DFT results

crystal & space group & case & theory & largest atomic spin magnetic moment [Bohr magnetons] \\
\hline
CrPtF$_6$ & P-1 & spin-polarized, FM & DFT-HSE06 & 2.481 \\
BaReF$_6$ & R-3 & - & DFT-r2SCAN & 2.422 \\